Within r2SCAN on r2SCAN+rVV10 geometries, a surface Si atom (bonded to 3 O, and to N of the adsorbate; 1.4 Å below the adsorbate-free surface's top heavy atom) beside reacted SiH(NMe2)3 (split into C4H13N2Si (on O) and C2H6N (on Si)) on dried amorphous SiO2 substrate with exposed, strained silicon sites and 1.4 × 10¹⁴ free OH groups per cm² (coverage 0.69 per nm²) (remark: one small patch, and a learned potential made the glass; the surface is metastable, as it has a lower form; other products may be lower) is found to have a ground-state Bader charge of Si of 3.20 e and a net Bader charge of the core-ionized silicon atom, core-hole charge included of 3.39 e.
A Bi substitutional on Si in beta-Si3N4 (space group P63/m, no. 176) (charge -1, atom: Si with 4 N at 1.62 to 1.78 Å, 2.9 Å from the defect) was studied in r2SCAN, where its ground-state Bader charge of Si equals 3.07 e and its Si Bader charge variation ΔQ with respect to the perfect lattice equals -0.01 e.
Interstitial H next to interstitial O in 4H-SiC (space group P63mc) (4H polytype, charge +1, on the C site with 4 Si at 1.88 to 1.90 Å, atom: Si with 1 O at 1.75 Å and 3 C at 1.82 to 1.86 Å, 1.7 Å from the defect) was studied in r2SCAN, where its ground-state Bader charge of Si equals 2.82 e and its Si Bader charge variation ΔQ with respect to the perfect lattice equals 0.09 e.
Within r2SCAN on r2SCAN+rVV10 geometries, a Si atom (in C3H9Si; bonded to 3 C, and to O of the surface) of the adsorbed product of the step SiMe3(NMe2) → SiMe3* + NMe2* on clean α-Al2O3(0001) surface (coverage 0.73 per nm²) (remark: the product may have lower forms) is found to have a ground-state Bader charge of Si of 2.86 e, a net Bader charge of the core-ionized silicon atom, core-hole charge included of 2.05 e and a screening electrons gained by the adsorbate with the core hole (Bader count, which overstates charge transfer) of 0.24.